Q: What does PET-OMAD-S (machine-learned potential) give for Hf3Bi in Pm-3n, #223?
A: The Voigt–Reuss–Hill shear modulus is 31.81 GPa, the Hill Young's modulus EH is 86.90 GPa, the C11 is 210.2 GPa, the C12 is 56.97 GPa, the C44 is 15.99 GPa and the Poisson's ratio (Voigt–Reuss–Hill average) is 0.366.

Q: What does GGA-PBEsol give for NbIrSi in F-43m?
A: The Voigt–Reuss–Hill shear modulus is 88.29 GPa, the Hill Young's modulus EH is 233.7 GPa, the C11 is 309.5 GPa, the C12 is 176.2 GPa and the C44 is 106.6 GPa.

Task: estimate the HSE06 result for TiAg2 in P4/nmm, #129.
Answer: Voigt–Reuss–Hill shear modulus 41.08 GPa, Hill Young's modulus EH 108.2 GPa, C11 201.4 GPa, C12 29.65 GPa, C13 75.27 GPa and C33 127.2 GPa

Task: estimate the PET-OMat-S (machine-learned potential) result for Hf5Co in P4/mmm, #123.
Answer: Voigt–Reuss–Hill shear modulus 45.66 GPa, Hill Young's modulus EH 119.7 GPa, C11 186.1 GPa, C12 61.18 GPa, C13 81.95 GPa and C33 133.3 GPa

Task: estimate the PET-MAD-S 1.6+D3(BJ) (machine-learned potential) result for PdO2 in P-3m1, #164.
Answer: Voigt–Reuss–Hill shear modulus 45.78 GPa, Hill Young's modulus EH 113.8 GPa, C11 302.8 GPa, C12 95.43 GPa, C13 42.37 GPa and C33 36.54 GPa

Q: What does MACE-MPA-0 (machine-learned potential) give for Ca3NiAl3Si2 in P-62m?
A: The Voigt–Reuss–Hill shear modulus is 51.39 GPa, the Hill Young's modulus EH is 123.7 GPa, the C11 is 123.5 GPa, the C12 is 38.88 GPa, the C13 is 40.31 GPa and the C33 is 142.2 GPa.

Q: What does PET-OMat-S (machine-learned potential) give for ZrNb2CN2 in Imm2?
A: The Voigt–Reuss–Hill shear modulus is 138.0 GPa, the Hill Young's modulus EH is 353.0 GPa, the Poisson's ratio (Voigt–Reuss–Hill average) is 0.279, the vL (polycrystal) is 7.713 km/s, the polycrystalline transverse sound velocity is 4.274 km/s and the elastic Debye temperature θD is 626.0 K.

Task: estimate the r²SCAN result for Ga3AlBSb5 in Imm2, #44.
Answer: Voigt–Reuss–Hill shear modulus 38.06 GPa, Hill Young's modulus EH 94.27 GPa, Poisson's ratio (Voigt–Reuss–Hill average) 0.238, empirically predicted hardness HV 5.747 GPa, vL (polycrystal) 4.566 km/s and polycrystalline transverse sound velocity 2.676 km/s